Calculated properties

[r²SCAN+rVV10] α-cristobalite SiO2(101) slab bearing 4.9 single silanols (≡Si-OH) per square nanometer of surface, band of the O-H stretch of OH bonded to Hf (one mode per cell) at the reacting site after the step Hf-O-H* + Zr(NMe2)4 → Hf-O-Zr(NMe2)3* + HNMe2 (earlier: HfCl4 binds at O-H and loses Cl as HCl, then H2O replaces the grafted group's Cl with OH, releasing HCl (three times)), 1.6 nm² cell (remark: not checked against measurements; the product may have lower forms): infrared band strength per cell for out-of-plane polarisation = 13 km/mol
[optB88-vdW on rev-vdW-DF2 geometries] bare tetragonal SrTiO3(001), SrO-ended, ordered monolayer of the alcohol C10H5F17O (R-OH → RO* + H*, R = 1H,1H,2H,2H-perfluorodecyl, H* on a surface anion), 2.2 molecules per nm², 2 per cell (remark: not checked against measurements): average reaction energy per adsorbate (uncoated surface and gas as reference, negative = favourable) = -2.64 eV
[DFT (r2SCAN)] amorphous In-Zn oxide (In:Zn = 1:5), Zn atom (bonded to 4 O; 3.77 Å from the defect) at an O vacancy (charge +2; the missing O was bonded to 4 Zn; nearest metals Zn at 1.9 Å, Zn at 2.0 Å, Zn at 2.1 Å, Zn at 2.9 Å and Zn at 3.3 Å) (remark: such values missed their lab check; a learned potential made the glass): ⁶⁷Zn quadrupole coupling C_Q (eQV_zz/h) = 25.0 MHz, electric-field-gradient (EFG) asymmetry η = 0.73
[r²SCAN+rVV10] β-Si3N4(0001) with 6.0 NH2 and 6.0 NH per nm², reaction N-H* + N-Ga(NH2)2* → (N)2Ga(NH2)* + NH3 (condensation; following N-H* + GaMe3 → N-GaMe2* + CH4 and then N-GaMe2* + NH3 → N-GaMe(NH2)* + CH4 and then N-GaMe(NH2)* + NH3 → N-Ga(NH2)2* + CH4; the grafted Ga is bonded to one N and one NH2 of the surface), 1.50 nm² cell (remark: the saddle covers only part of the step): change in the supercell dipole moment along the outward surface normal from the pre-reaction surface to the TS = 0.45 e Å